Simulation summary

r2SCAN+rVV10//rev-vdW-DF2 gives an adlayer of atomic Al on Ru(10-15) (1.35 nm² cell) (remark: not checked against measurements) an average formation energy per adsorbate with respect to solid Al, 0.7 adsorbates/nm² of -1.97 eV, an average formation energy per adsorbate with respect to solid Al, 3.0 adsorbates/nm² of -1.98 eV, an average formation energy per adsorbate with respect to solid Al, 5.9 adsorbates/nm² of -1.95 eV, an average formation energy per adsorbate with respect to solid Al, 11.8 adsorbates/nm² of -1.64 eV, an average formation energy per adsorbate with respect to solid Al, 14.8 adsorbates/nm² of -1.37 eV and an average formation energy per adsorbate with respect to solid Al, 17.7 adsorbates/nm² of -1.14 eV.

r2SCAN+rVV10//rev-vdW-DF2 predicts that CH3N(CH)CH* → CH3NCH* + CH* on Ir(111) (remark: the same calculation in rev-vdW-DF2 missed its lab check) has a reaction barrier measured from the adsorbed reactant of 0.91 eV.